{"formula": "WS2", "sg": "P63/mmc", "case": "2H polytype, in tension along [2-1-10], other stresses relaxed", "xc": "r2SCAN+rVV10", "remark": "the structure may change to another form before the highest stress", "shortest W–S bond length at peak stress among bonds present in the unstrained crystal [Å]": 2.34, "maximum W–S bond length at peak stress (bonds as defined in the unstrained crystal) [Å]": 2.53}